Computed values

ZrYSi [P4/nmm] by a learned potential, which relaxed it where DFT didn't => volume after relaxation with a machine-learning potential only 22.40 Å³ per atom, formation energy (MLIP relaxation, no DFT) -0.706 eV/atom, energy above hull (E_hull) from relaxation with only a machine learning interatomic potential 47 meV per atom
Cr2CP [P6_3/mmc] by a learned potential, which relaxed it where DFT didn't => volume after relaxation with a machine-learning potential only 10.50 Å³ per atom, formation energy (MLIP relaxation, no DFT) -0.178 eV/atom, energy above hull (E_hull) from relaxation with only a machine learning interatomic potential 127 meV per atom
GaCuHf2As2 [P-4m2] by a learned potential, which relaxed it where DFT didn't => volume after relaxation with a machine-learning potential only 17.69 Å³ per atom, formation energy (MLIP relaxation, no DFT) -0.622 eV/atom, energy above hull (E_hull) from relaxation with only a machine learning interatomic potential 217 meV per atom
TaLaF8 [P422] by a learned potential, which relaxed it where DFT didn't => volume after relaxation with a machine-learning potential only 12.31 Å³ per atom, formation energy (MLIP relaxation, no DFT) -3.793 eV/atom, energy above hull (E_hull) from relaxation with only a machine learning interatomic potential 5 meV per atom
BePtSi [P4/nmm] by a learned potential, which relaxed it where DFT didn't => volume after relaxation with a machine-learning potential only 12.60 Å³ per atom, formation energy (MLIP relaxation, no DFT) -0.414 eV/atom, energy above hull (E_hull) from relaxation with only a machine learning interatomic potential 130 meV per atom
SnNa3 [Pmm2] by a learned potential, which relaxed it where DFT didn't => volume after relaxation with a machine-learning potential only 27.95 Å³ per atom, formation energy (MLIP relaxation, no DFT) -0.095 eV/atom, energy above hull (E_hull) from relaxation with only a machine learning interatomic potential 104 meV per atom
Al3Ca2SiH2 [P3m1] by a learned potential, which relaxed it where DFT didn't => volume after relaxation with a machine-learning potential only 17.64 Å³ per atom, formation energy (MLIP relaxation, no DFT) -0.247 eV/atom, energy above hull (E_hull) from relaxation with only a machine learning interatomic potential 156 meV per atom
Sn2Nb6B [P-62m] by a learned potential, which relaxed it where DFT didn't => volume after relaxation with a machine-learning potential only 17.44 Å³ per atom, formation energy (MLIP relaxation, no DFT) -0.338 eV/atom, energy above hull (E_hull) from relaxation with only a machine learning interatomic potential 56 meV per atom
Ba3AsO [R-3c] by a learned potential, which relaxed it where DFT didn't => volume after relaxation with a machine-learning potential only 29.03 Å³ per atom, formation energy (MLIP relaxation, no DFT) -1.692 eV/atom, energy above hull (E_hull) from relaxation with only a machine learning interatomic potential 120 meV per atom
CoK2P [Cmcm] by a learned potential, which relaxed it where DFT didn't => volume after relaxation with a machine-learning potential only 25.61 Å³ per atom, formation energy (MLIP relaxation, no DFT) -0.217 eV/atom, energy above hull (E_hull) from relaxation with only a machine learning interatomic potential 150 meV per atom
Li3IrAl2 [P-3m1] by a learned potential, which relaxed it where DFT didn't => volume after relaxation with a machine-learning potential only 14.21 Å³ per atom, formation energy (MLIP relaxation, no DFT) -0.444 eV/atom, energy above hull (E_hull) from relaxation with only a machine learning interatomic potential 53 meV per atom
GaRu2Y2 [P4/mbm] by a learned potential, which relaxed it where DFT didn't => volume after relaxation with a machine-learning potential only 19.54 Å³ per atom, formation energy (MLIP relaxation, no DFT) -0.434 eV/atom, energy above hull (E_hull) from relaxation with only a machine learning interatomic potential 58 meV per atom
BiPb2La [P4/mmm] by a learned potential, which relaxed it where DFT didn't => volume after relaxation with a machine-learning potential only 29.55 Å³ per atom, formation energy (MLIP relaxation, no DFT) -0.577 eV/atom, energy above hull (E_hull) from relaxation with only a machine learning interatomic potential 32 meV per atom
FeLu2N3 [Immm] by a learned potential, which relaxed it where DFT didn't => volume after relaxation with a machine-learning potential only 11.84 Å³ per atom, formation energy (MLIP relaxation, no DFT) -1.294 eV/atom, energy above hull (E_hull) from relaxation with only a machine learning interatomic potential 81 meV per atom
PdAsPo [P2_13] by the learned potential PET-MAD, at its own relaxed structure and not DFT's => volume after relaxation with a machine-learning potential only 22.42 Å³ per atom, formation energy (MLIP relaxation, no DFT) -0.229 eV/atom
GaAuNa2 [P6_3/mmc] by a learned potential, which relaxed it where DFT didn't => volume after relaxation with a machine-learning potential only 21.66 Å³ per atom, formation energy (MLIP relaxation, no DFT) -0.201 eV/atom, energy above hull (E_hull) from relaxation with only a machine learning interatomic potential 18 meV per atom
PtLiO3 [R3c] by a learned potential, which relaxed it where DFT didn't => volume after relaxation with a machine-learning potential only 9.57 Å³ per atom, formation energy (MLIP relaxation, no DFT) -0.946 eV/atom, energy above hull (E_hull) from relaxation with only a machine learning interatomic potential 166 meV per atom
Bi2Nb2N [P-3m1] by a learned potential, which relaxed it where DFT didn't => volume after relaxation with a machine-learning potential only 20.05 Å³ per atom, formation energy (MLIP relaxation, no DFT) -0.449 eV/atom, energy above hull (E_hull) from relaxation with only a machine learning interatomic potential 165 meV per atom
Al2NiMg3Si3 [P-62m] by a learned potential, which relaxed it where DFT didn't => volume after relaxation with a machine-learning potential only 16.32 Å³ per atom, formation energy (MLIP relaxation, no DFT) -0.063 eV/atom, energy above hull (E_hull) from relaxation with only a machine learning interatomic potential 215 meV per atom
PdCaBa [P2_13] by a learned potential, which relaxed it where DFT didn't => volume after relaxation with a machine-learning potential only 35.21 Å³ per atom, formation energy (MLIP relaxation, no DFT) -0.414 eV/atom, energy above hull (E_hull) from relaxation with only a machine learning interatomic potential 64 meV per atom
Zr2YN3 [P6_3/mmc] by a learned potential, which relaxed it where DFT didn't => volume after relaxation with a machine-learning potential only 12.74 Å³ per atom, formation energy (MLIP relaxation, no DFT) -1.801 eV/atom, energy above hull (E_hull) from relaxation with only a machine learning interatomic potential 130 meV per atom
Ca2PdH4 [I4/mmm] by a learned potential, which relaxed it where DFT didn't => volume after relaxation with a machine-learning potential only 12.15 Å³ per atom, formation energy (MLIP relaxation, no DFT) -0.434 eV/atom, energy above hull (E_hull) from relaxation with only a machine learning interatomic potential 161 meV per atom
Hg2La2Te [P6_3/mmc] by a learned potential, which relaxed it where DFT didn't => volume after relaxation with a machine-learning potential only 30.20 Å³ per atom, formation energy (MLIP relaxation, no DFT) -0.999 eV/atom, energy above hull (E_hull) from relaxation with only a machine learning interatomic potential 99 meV per atom
GaY2S2 [P4/nmm] by a learned potential, which relaxed it where DFT didn't => volume after relaxation with a machine-learning potential only 21.17 Å³ per atom, formation energy (MLIP relaxation, no DFT) -1.815 eV/atom, energy above hull (E_hull) from relaxation with only a machine learning interatomic potential 92 meV per atom